Crystal; Space group; Theory; Remark; ΔHf [eV/atom]
ZrTl2Cl4I2; C2/m, no. 12; SOGGA; doubtful: it includes the strain energy of another functional's geometry; -1.3
Al2B3P4As; R3m, no. 160; r2SCAN+SOC; -; -0.3